Computed values

## rutile GeO2 (P42/mnm), As on Ge's site next to a vacancy of Ge, charge -2, spin 1/2, about C1 symmetry, nucleus: As with 6 O at 1.71 to 1.93 Å, part of the defect, 4.41 Å from the atom with the most spin
HSE results
remark: the isotropic part lacks core polarization; in a test radical the isotropic part was over 25% off the all-electron value
smallest-magnitude principal value of the ⁷⁵As hyperfine tensor: -0.20 MHz
intermediate-magnitude principal value of the ⁷⁵As hyperfine tensor: -0.58 MHz
principal HFCC A(⁷⁵As), greatest in magnitude: -0.63 MHz